Calculated properties

ωB97M-V//r2SCAN+rVV10 run on non-crystalline SiO2 with 4.1 surface OH groups per square nanometer, reaction O-[C3H9Si]* + GaMe3 → O-GaMe2* + [C3H9Si]Me (GaMe3 = trimethylgallium) at a full inhibitor layer of (dimethylamino)trimethylsilane (bound by SiMe3(NMe2) + H* → SiC3H9* + C2H7N; 2.8 per nm²), less one molecule per cell,, 1.45 nm² of surface per supercell (remark: not checked against measurements; includes a rearrangement of the surface; one patch of a glass that a learned potential made; the slab has a lower form) finished: ΔE, separated reactants → adsorbed products = -0.23 eV, reaction energy between isolated reactants and isolated products = 0.02 eV
ωB97M-V//r2SCAN+rVV10 run on non-crystalline HfO2 with 6.7 surface OH groups per square nanometer, reaction [C6H5FN]* + HfCl4 → Cl* + [C6H5FN]HfCl3 at a full inhibitor layer of FC6H4NH2 (bound by FC6H4NH2 + OH* → C6H5NF* + H2O; 3.3 per nm²), 1.19 nm² of surface per supercell (remark: not checked against measurements; in the adsorbed product the ligand only bridges to the surface; one patch of a glass that a learned potential made) finished: ΔE, separated reactants → adsorbed products = -0.69 eV
RPBE//r2SCAN+rVV10 run on clean TiN(100) surface, reaction C6H13S* + H2 → HexSH + H* at a full inhibitor layer of hexanethiol (bound by HexSH → C6H13S* + ½ H2; 5.6 per nm²), 1.78 nm² of surface per supercell (remark: r2SCAN+rVV10 missed its lab check on layers' densities and losses) finished: ΔE, separated reactants → adsorbed products = 1.23 eV, reaction energy between isolated reactants and isolated products = -0.67 eV, by-product desorption energy = -1.90 eV
optB88-vdW//r2SCAN+rVV10 run on bare Ru(0001) surface, reaction Ru(tmm)(CO)3 → Ru(tmm)(CO)2* + CO* (Ru(tmm)(CO)3 = tricarbonyl(trimethylenemethane)ruthenium) at a full inhibitor layer of butylsilane (bound by SiH3(nBu) → SiC4H10* + H2; 6.3 per nm²), less one molecule per cell,, 1.57 nm² of surface per supercell (remark: not checked against measurements; a spectator ligand has slipped on or left its metal; other bonds change too; the inhibitors move aside, over an unknown barrier; the reference layer relaxed to a lower form) finished: ΔE, separated reactants → adsorbed products = 2.68 eV
r2SCAN+rVV10 run on bare W(110) surface, reaction MoCl5 → MoCl4* + Cl* at a full inhibitor layer of imidazole (bound by imidazole → C3H3N2* + ½ H2; 6.1 per nm²), less one molecule per cell,, 1.48 nm² of surface per supercell (remark: not checked against measurements; the inhibitors move aside, over an unknown barrier) finished: ΔE, separated reactants → adsorbed products = -3.62 eV
optB88-vdW//r2SCAN+rVV10 run on bare Cu(111), reaction AlHMe2 → AlHMe* + Me* (AlHMe2 = hydridodimethylaluminium) at a full inhibitor layer of butanethiol (bound by BuSH → C4H9S* + ½ H2; 6.1 per nm²), 1.48 nm² cell (remark: not checked against measurements; the inhibitors move aside, over an unknown barrier) finished: ΔE, separated reactants → adsorbed products = 0.74 eV